Calculated properties

Within HSE06, the (101) surface of tetragonal Ti$_{3}$Nb$_{2}$Ru$_{5}$ (space group P4/mmm) (12.0 Å film) (remark: doubtful: it includes the strain energy of another functional's geometry) is found to have a surface energy σ of 2.77 J m-2. Within r²SCAN, the (10-11) surface of TiCo6Si6 (space group P6/mmm) (3.6 Å film) is found to have a mean distance to the closest neighbouring atom of 2.275 Å, a film thickness (nucleus to nucleus) of 4.473 Å and a separation of the closest pair of atoms of 2.233 Å. Within r2SCAN+D3(BJ), a Sb substitutional on Te ($\mathrm{Sb_{Te}}$) (next to 3 Cd and 1 Mg) in trigonal Mg$_{3}$Cd$_{3}$S$_{4}$Te$_{2}$ (space group P3m1) (1 in 8) (remark: doubtful: the moment doesn't fit the electron count, so bands are partly filled on this k-mesh) is found to have a total spin magnetic moment of the cell of 0.556 μ_B and a largest on-site spin moment of 0.167 μ_B. Within BLYP, monoclinic La$_{4}$IrRh$_{3}$Au$_{2}$ (space group Cm) (remark: doubtful: it includes the strain energy of another functional's geometry) is found to have a mixing enthalpy with respect to Cmmm La$_{2}$Rh$_{2}$Au and Cmmm La$_{2}$Ir$_{2}$Au of -1.056 meV/atom. tetragonal Y$_{2}$Mn$_{3}$FeSi$_{4}$ (space group P$\bar{4}$m2) was studied in N12, where its DOS near E$_{F}$ (about ±0.4 eV) equals 0.670 states/eV per atom, its electron spin polarization in an energy window around E$_{F}$ equals -12.07 % and its largest on-site spin moment equals 2.007 μ_B. Within r²SCAN, a neutral Mn vacancy in a sheet of CrMnSe4 (36-atom cell) is found to have a DOS near E$_{F}$ (about ±0.4 eV) of 0.391 states/eV per atom, an electron spin polarization in an energy window around E$_{F}$ of 53.71 %, a total spin magnetic moment of the cell of 24.92 μ_B and a largest on-site spin moment of 3.273 μ_B. Within r²SCAN, a neutral Nb-on-W antisite defect ($\mathrm{Nb_{W}}$) (next to 2 Nb and 6 Ta) in orthorhombic Ta$_{2}$NbW$_{3}$ (space group Cmmm) (36-atom cell) is found to have a DOS near E$_{F}$ (about ±0.4 eV) of 0.746 states/eV per atom. Within PBEsol+DMFT, tetragonal CoNiAl$_{2}$ (space group P4/mmm) is found to have a calculated band gap of 0.00 eV. Within HSE06, a neutral vacant Hg site ($\mathrm{Va_{Hg}}$) (next to 3 Se and 1 Te) in monoclinic Cd$_{4}$Hg$_{2}$Se$_{5}$Te (space group Cm) (36-atom cell, from the pure elements) (remark: doubtful: it includes the strain energy of another functional's geometry) is found to have a formation energy E$_{f}$ of 2.95 eV. Within r2SCAN+rVV10, orthorhombic TaTe$_{2}$Se$_{2}$ (space group Pma2) (remark: doubtful: it includes the strain energy of another functional's geometry) is found to have a mixing enthalpy with respect to P4/mcc TaTe$_{4}$ and P4/mcc TaSe$_{4}$ of -6.678 meV/atom. Within HISS, K2CuNbSe4 (space group Fddd) is found to have a calculated band gap of 2.89 eV. Within WC, the (100) surface of tetragonal BrCl2RbSr (space group No. 127) (thickness t = 3.8 Å) (remark: doubtful: it includes the strain energy of another functional's geometry) is found to have a surface energy σ of 0.30 J m-2. The neutral Nb self-interstitial ($\mathrm{Nb_{i}}$) in trigonal NbW$_{3}$S$_{7}$Te (space group P3m1) (36-atom cell, from the pure elements) was studied in BEEF-vdW (remark: doubtful: it includes the strain energy of another functional's geometry), where its formation energy E$_{f}$ equals 3.12 eV. Within GGA-PBEsol, monoclinic NaLa$_{2}$TlSe$_{2}$S$_{2}$ (space group P2/m) is found to have a volumetric mass density of 5.312 g/cm3, a mean distance to the closest neighbouring atom of 2.946 Å, a cell length a of 7.414 Å, a cell parameter along the b axis of 4.290 Å, a lattice constant c of 7.488 Å and a β angle of the conventional unit cell of 107.3 deg. A sheet of Mo2SSe3 (space group Pmc21) (1 layer) was studied in HSE06+D3 (remark: doubtful), where its ionization energy equals 6.03 eV. tetragonal ordered PdIn$_{0.75}$Al$_{0.25}$ (space group P4/mmm) was studied in HSE06, where its calculated band gap equals 0.00 eV.